Simulation summary

At the HSE06-D3(BJ)//r2SCAN+rVV10 with a CCSD(T) cluster correction level, the reaction O-H* + SiMeCl3 → O-SiMeCl2* + HCl (first ligand exchange) on hydroxylated α-cristobalite SiO₂(101) (single silanols, 4.9 OH/nm²) (computational cell spanning 1.63 nm^2) (remark: r2SCAN+rVV10 missed its lab check on barriers) shows an activation barrier (from the adsorbed state) of 0.93 eV, a transition-state energy (relative to the separated reactants) of 0.36 eV, a reverse barrier (from the adsorbed products) of 1.44 eV and an overall barrier (largest rise from any state to a later one, desorption included) of 0.93 eV. According to HSE06-D3(BJ)//r2SCAN+rVV10 with a ωB97M-V cluster correction, the etch step (*Si)2(*SiF)Si• + C2F6(g) → (*Si)2(*SiF)SiF + CF3(CF2)(g) (the dangling bond taking F from C2F6) on F-terminated Si(100)-(2×1), one F per dimer atom (in-plane supercell area: 1.18 nm2) (remark: r2SCAN+rVV10 missed its lab check on barriers; semilocal DFT tends to lower or remove radicals' barriers) has an activation barrier (from the adsorbed state) of 1.40 eV, a transition-state energy (relative to the separated reactants) of 1.19 eV, a reverse barrier (from the adsorbed products) of 1.71 eV and an overall barrier (largest rise from any state to a later one, desorption included) of 1.40 eV.